1. BiFrZn (P-6m2): HSE06 calculated fundamental gap including spin–orbit effects 0.26 eV
2. AsIrOY (P4/nmm): HSE06 calculated fundamental gap including spin–orbit effects 0.00 eV
3. Cu4PtSc5 (P4/mmm): r2SCAN calculated fundamental gap including spin–orbit effects 0.00 eV
4. As2BiY4 (Cmcm): r2SCAN+rVV10 calculated fundamental gap including spin–orbit effects 0.00 eV
5. AuCsLiSb (R3m): HSE06 calculated fundamental gap including spin–orbit effects 0.00 eV
6. Nb3Mo3AlSn (R3): r2SCAN calculated fundamental gap including spin–orbit effects 0.00 eV
7. Ag3AuIn8 (Pm-3m): r2SCAN calculated fundamental gap including spin–orbit effects 0.00 eV
8. As2PSb (P4mm): HSE06 calculated fundamental gap including spin–orbit effects 0.00 eV
9. Y5Sc4Pt4 (I4/m): r2SCAN calculated fundamental gap including spin–orbit effects 0.00 eV
10. GeNi2Pt2Si (P4mm): HSE06 calculated fundamental gap including spin–orbit effects 0.00 eV
11. Ru5Si2SnY2 (P4/mbm): r2SCAN calculated fundamental gap including spin–orbit effects 0.00 eV
12. InLiPtSc (F-43m): r2SCAN calculated fundamental gap including spin–orbit effects 0.00 eV
13. Ru2SnZr (P4/mmm): HSE06 calculated fundamental gap including spin–orbit effects 0.00 eV
14. Pd5SbSn (P4/mmm): r2SCAN calculated fundamental gap including spin–orbit effects 0.00 eV
15. Mg12IrIn6 (R-3): r2SCAN calculated fundamental gap including spin–orbit effects 0.00 eV
16. Sr5Sn3 (I4/mcm): r2SCAN calculated fundamental gap including spin–orbit effects 0.00 eV